{"formula": "Mn2Sc2O7", "sg": "Fd-3m", "xc": "r2SCAN meta-GGA", "calculated smallest direct gap [eV]": 2.28}
{"formula": "TiAsTe", "sg": "Immm", "xc": "r²SCAN+rVV10", "ΔEf [eV atom⁻¹]": -0.79}
{"formula": "CuAc₃", "sg": "Pnma", "xc": "r2SCAN meta-GGA", "mean atomic volume [A^3/atom]": 37.5}
{"formula": "IrFe₃", "sg": "P6₃/mmc", "xc": "r2SCAN meta-GGA", "net spin moment [μ_B/atom]": 0.00}
{"formula": "VCd₁₁Hg₁₂O₂₄", "sg": "C2/m", "xc": "HSE06 hybrid DFT", "calculated band-gap energy [eV]": 0.00}
{"formula": "Pd5S2", "sg": "C2/c", "xc": "r2SCAN meta-GGA", "shear modulus [GPa]": 26, "Young modulus [GPa]": 73}
{"formula": "YSiO", "sg": "P4/nmm", "xc": "DFT (PBEsol)", "ΔEf [eV atom⁻¹]": -2.14}
{"formula": "Sr₆YRhB₆O₁₈", "sg": "R3̄", "xc": "r2SCAN meta-GGA", "ΔEf [eV atom⁻¹]": -2.96}